Q: What does r²SCAN give for the 119Sn Mössbauer spectrum of Y2MgSn2 [Immm]?
A: The Sn Mössbauer isomer shift with respect to CaSnO3 or SnO2 is 1.84 mm/s, the quadrupolar splitting for Sn is -1.57 mm/s, the electric field gradient (EFG) Vzz at tin nuclei is 18.7 ×10²¹ V/m² and the EFG asymmetry parameter η at the Sn site is 0.30.

Q: What does r²SCAN give for the Mössbauer hyperfine parameters of 119Sn in SnPt4Mg3 [I4/mmm, tetragonal]?
A: The Sn Mössbauer isomer shift with respect to CaSnO3 or SnO2 is 1.37 mm/s and the quadrupolar splitting for Sn is -0.01 mm/s.

Q: What does r²SCAN give for the 119Sn Mössbauer spectrum of InGa14Sn [Amm2]?
A: The Sn Mössbauer isomer shift with respect to CaSnO3 or SnO2 is 2.49 mm/s, the quadrupolar splitting for Sn is 0.38 mm/s, the electric field gradient (EFG) Vzz at tin nuclei is -4.46 ×10²¹ V/m² and the EFG asymmetry parameter η at the Sn site is 0.50.

Task: estimate the r2SCAN+rVV10 result for the Mössbauer hyperfine parameters of 119Sn in SnCdAg2Te4 [I-42m, tetragonal].
Answer: Sn Mössbauer isomer shift with respect to CaSnO3 or SnO2 1.94 mm/s, quadrupolar splitting for Sn -0.04 mm/s, electric field gradient (EFG) Vzz at tin nuclei 0.53 ×10²¹ V/m² and EFG asymmetry parameter η at the Sn site 0.00

Task: estimate the r²SCAN result for the Mössbauer hyperfine parameters of 119Sn in SnGa2Ba5 [I4/mcm, tetragonal].
Answer: Sn Mössbauer isomer shift with respect to CaSnO3 or SnO2 1.91 mm/s, quadrupolar splitting for Sn -0.27 mm/s, electric field gradient (EFG) Vzz at tin nuclei 3.25 ×10²¹ V/m² and EFG asymmetry parameter η at the Sn site 0.00

Task: estimate the r²SCAN result for the 119Sn Mössbauer spectrum of Ni9GaSn2 [P4/mmm].
Answer: Sn Mössbauer isomer shift with respect to CaSnO3 or SnO2 1.41 mm/s, quadrupolar splitting for Sn -0.11 mm/s, electric field gradient (EFG) Vzz at tin nuclei 1.31 ×10²¹ V/m² and EFG asymmetry parameter η at the Sn site 0.00

Task: estimate the r2SCAN+rVV10 result for the Mössbauer hyperfine parameters of 119Sn in SnY5Te4 [I4/m, tetragonal].
Answer: Sn Mössbauer isomer shift with respect to CaSnO3 or SnO2 1.82 mm/s, quadrupolar splitting for Sn -0.36 mm/s, electric field gradient (EFG) Vzz at tin nuclei 4.38 ×10²¹ V/m² and EFG asymmetry parameter η at the Sn site 0.00

Task: estimate the r²SCAN result for the Mössbauer hyperfine parameters of 119Sn in SnCo2As [P21/c, monoclinic].
Answer: Sn Mössbauer isomer shift with respect to CaSnO3 or SnO2 1.77 mm/s, quadrupolar splitting for Sn 0.95 mm/s, electric field gradient (EFG) Vzz at tin nuclei -10.5 ×10²¹ V/m² and EFG asymmetry parameter η at the Sn site 0.79

Task: estimate the r²SCAN result for the Mössbauer hyperfine parameters of 119Sn in SnCoSb [F-43m, cubic].
Answer: Sn Mössbauer isomer shift with respect to CaSnO3 or SnO2 1.97 mm/s and quadrupolar splitting for Sn 0.00 mm/s

Q: What does r2SCAN+rVV10 give for the Mössbauer hyperfine parameters of 119Sn in Bi2SnCa2 [P63/mmc, hexagonal]?
A: The Sn Mössbauer isomer shift with respect to CaSnO3 or SnO2 is 2.65 mm/s, the quadrupolar splitting for Sn is -0.33 mm/s, the electric field gradient (EFG) Vzz at tin nuclei is 4.04 ×10²¹ V/m² and the EFG asymmetry parameter η at the Sn site is 0.00.

Q: What does r²SCAN give for the Mössbauer hyperfine parameters of 119Sn in Sn2AuBa [Cmcm, orthorhombic]?
A: The Sn Mössbauer isomer shift with respect to CaSnO3 or SnO2 is 2.27 mm/s, the quadrupolar splitting for Sn is -0.59 mm/s, the electric field gradient (EFG) Vzz at tin nuclei is 7.16 ×10²¹ V/m² and the EFG asymmetry parameter η at the Sn site is 0.10.

Task: estimate the r2SCAN+rVV10 result for the Mössbauer hyperfine parameters of 119Sn in Bi4SnIn3 [C2/m, monoclinic].
Answer: Sn Mössbauer isomer shift with respect to CaSnO3 or SnO2 2.75 mm/s, quadrupolar splitting for Sn 0.31 mm/s, electric field gradient (EFG) Vzz at tin nuclei -3.68 ×10²¹ V/m² and EFG asymmetry parameter η at the Sn site 0.36

Q: What does r²SCAN give for the Mössbauer hyperfine parameters of 119Sn in SnSc6Se3S2 [C2/m, monoclinic]?
A: The Sn Mössbauer isomer shift with respect to CaSnO3 or SnO2 is 1.95 mm/s, the quadrupolar splitting for Sn is 0.47 mm/s, the electric field gradient (EFG) Vzz at tin nuclei is -5.08 ×10²¹ V/m² and the EFG asymmetry parameter η at the Sn site is 0.86.

Q: What does r²SCAN give for the 119Sn Mössbauer spectrum of ScRuSn [Cmcm]?
A: The Sn Mössbauer isomer shift with respect to CaSnO3 or SnO2 is 1.69 mm/s, the quadrupolar splitting for Sn is 0.65 mm/s, the electric field gradient (EFG) Vzz at tin nuclei is -7.73 ×10²¹ V/m² and the EFG asymmetry parameter η at the Sn site is 0.32.

Q: What does r²SCAN give for the Mössbauer hyperfine parameters of 119Sn in SnRhNiSc [F-43m, cubic]?
A: The Sn Mössbauer isomer shift with respect to CaSnO3 or SnO2 is 1.29 mm/s, the quadrupolar splitting for Sn is 0.00 mm/s, the electric field gradient (EFG) Vzz at tin nuclei is -0.017 ×10²¹ V/m² and the EFG asymmetry parameter η at the Sn site is 0.00.

Q: What does r²SCAN give for the Mössbauer hyperfine parameters of 119Sn in SnCo5Y12 [Immm, orthorhombic]?
A: The Sn Mössbauer isomer shift with respect to CaSnO3 or SnO2 is 1.67 mm/s, the quadrupolar splitting for Sn is -0.36 mm/s, the electric field gradient (EFG) Vzz at tin nuclei is 3.90 ×10²¹ V/m² and the EFG asymmetry parameter η at the Sn site is 0.79.

Q: What does r²SCAN give for the Mössbauer hyperfine parameters of 119Sn in SnNi2Tb2 [Immm, orthorhombic]?
A: The Sn Mössbauer isomer shift with respect to CaSnO3 or SnO2 is 1.56 mm/s, the quadrupolar splitting for Sn is -0.11 mm/s, the electric field gradient (EFG) Vzz at tin nuclei is 1.27 ×10²¹ V/m² and the EFG asymmetry parameter η at the Sn site is 0.38.

Task: estimate the r²SCAN result for the Mössbauer hyperfine parameters of 119Sn in strontium stannate (SrSnO3) [C2/m, monoclinic].
Answer: Sn Mössbauer isomer shift with respect to CaSnO3 or SnO2 0.22 mm/s, quadrupolar splitting for Sn 0.96 mm/s, electric field gradient (EFG) Vzz at tin nuclei -11.3 ×10²¹ V/m² and EFG asymmetry parameter η at the Sn site 0.34

Task: estimate the r2SCAN+rVV10 result for the 119Sn Mössbauer spectrum of Y2SnSe4 [C2/m].
Answer: Sn Mössbauer isomer shift with respect to CaSnO3 or SnO2 3.97 mm/s, quadrupolar splitting for Sn 0.31 mm/s, electric field gradient (EFG) Vzz at tin nuclei -3.79 ×10²¹ V/m² and EFG asymmetry parameter η at the Sn site 0.04

Q: What does r2SCAN+rVV10 give for the Mössbauer hyperfine parameters of 119Sn in SnLi2Br6 [R-3, rhombohedral]?
A: The Sn Mössbauer isomer shift with respect to CaSnO3 or SnO2 is 1.05 mm/s, the quadrupolar splitting for Sn is -0.02 mm/s, the electric field gradient (EFG) Vzz at tin nuclei is 0.21 ×10²¹ V/m² and the EFG asymmetry parameter η at the Sn site is 0.00.

Task: estimate the r2SCAN+rVV10 result for the Mössbauer hyperfine parameters of 119Sn in SnYCsBr6 [P312, trigonal].
Answer: Sn Mössbauer isomer shift with respect to CaSnO3 or SnO2 4.24 mm/s, quadrupolar splitting for Sn -0.01 mm/s, electric field gradient (EFG) Vzz at tin nuclei 0.13 ×10²¹ V/m² and EFG asymmetry parameter η at the Sn site 0.00

Q: What does r2SCAN+rVV10 give for the Mössbauer hyperfine parameters of 119Sn in rocksalt tin monoselenide?
A: The Sn Mössbauer isomer shift with respect to CaSnO3 or SnO2 is 3.68 mm/s and the quadrupolar splitting for Sn is 0.00 mm/s.

Task: estimate the r2SCAN+rVV10 result for the Mössbauer hyperfine parameters of 119Sn in SnHg3Te2F6 [P-3m1, trigonal].
Answer: Sn Mössbauer isomer shift with respect to CaSnO3 or SnO2 -0.25 mm/s, quadrupolar splitting for Sn -0.23 mm/s, electric field gradient (EFG) Vzz at tin nuclei 2.81 ×10²¹ V/m² and EFG asymmetry parameter η at the Sn site 0.00

Task: estimate the r²SCAN result for the Mössbauer hyperfine parameters of 119Sn in Sn2Mg2La [I4/mmm, tetragonal].
Answer: Sn Mössbauer isomer shift with respect to CaSnO3 or SnO2 1.94 mm/s, quadrupolar splitting for Sn -1.32 mm/s, electric field gradient (EFG) Vzz at tin nuclei 15.9 ×10²¹ V/m² and EFG asymmetry parameter η at the Sn site 0.00

Q: What does r²SCAN give for the 119Sn Mössbauer spectrum of Mg4SnN4 [P-1]?
A: The Sn Mössbauer isomer shift with respect to CaSnO3 or SnO2 is 0.90 mm/s, the quadrupolar splitting for Sn is 1.08 mm/s, the electric field gradient (EFG) Vzz at tin nuclei is -12.7 ×10²¹ V/m² and the EFG asymmetry parameter η at the Sn site is 0.41.

Task: estimate the r²SCAN result for the Mössbauer hyperfine parameters of 119Sn in SnMgPr [Pnma, orthorhombic].
Answer: Sn Mössbauer isomer shift with respect to CaSnO3 or SnO2 1.79 mm/s, quadrupolar splitting for Sn -0.96 mm/s, electric field gradient (EFG) Vzz at tin nuclei 11.6 ×10²¹ V/m² and EFG asymmetry parameter η at the Sn site 0.13

Q: What does r²SCAN give for the 119Sn Mössbauer spectrum of beta-SnF2 [P212121]?
A: The Sn Mössbauer isomer shift with respect to CaSnO3 or SnO2 is 3.50 mm/s, the quadrupolar splitting for Sn is 1.84 mm/s, the electric field gradient (EFG) Vzz at tin nuclei is -22.1 ×10²¹ V/m² and the EFG asymmetry parameter η at the Sn site is 0.18.

Q: What does r²SCAN give for the Mössbauer hyperfine parameters of 119Sn in SnIr4La2Sb3 [P-4m2, tetragonal]?
A: The Sn Mössbauer isomer shift with respect to CaSnO3 or SnO2 is 1.53 mm/s, the quadrupolar splitting for Sn is 0.88 mm/s, the electric field gradient (EFG) Vzz at tin nuclei is -10.6 ×10²¹ V/m² and the EFG asymmetry parameter η at the Sn site is 0.00.

Q: What does r2SCAN+rVV10 give for the Mössbauer hyperfine parameters of 119Sn in SnMnKCl5 [C2/c, monoclinic]?
A: The Sn Mössbauer isomer shift with respect to CaSnO3 or SnO2 is 4.37 mm/s, the quadrupolar splitting for Sn is 0.70 mm/s, the electric field gradient (EFG) Vzz at tin nuclei is -8.43 ×10²¹ V/m² and the EFG asymmetry parameter η at the Sn site is 0.14.

Q: What does r²SCAN give for the Mössbauer hyperfine parameters of 119Sn in SnZn3Ca2 [Fmmm, orthorhombic]?
A: The Sn Mössbauer isomer shift with respect to CaSnO3 or SnO2 is 1.87 mm/s, the quadrupolar splitting for Sn is -0.52 mm/s, the electric field gradient (EFG) Vzz at tin nuclei is 6.21 ×10²¹ V/m² and the EFG asymmetry parameter η at the Sn site is 0.07.

Task: estimate the r²SCAN result for the Mössbauer hyperfine parameters of 119Sn in SnInZn [P-1, triclinic].
Answer: Sn Mössbauer isomer shift with respect to CaSnO3 or SnO2 2.77 mm/s, quadrupolar splitting for Sn 0.15 mm/s, electric field gradient (EFG) Vzz at tin nuclei -1.81 ×10²¹ V/m² and EFG asymmetry parameter η at the Sn site 0.38

Task: estimate the r2SCAN+rVV10 result for the Mössbauer hyperfine parameters of 119Sn in SnFr2TeS2 [C2/m, monoclinic].
Answer: Sn Mössbauer isomer shift with respect to CaSnO3 or SnO2 1.47 mm/s, quadrupolar splitting for Sn 1.33 mm/s, electric field gradient (EFG) Vzz at tin nuclei -14.4 ×10²¹ V/m² and EFG asymmetry parameter η at the Sn site 0.84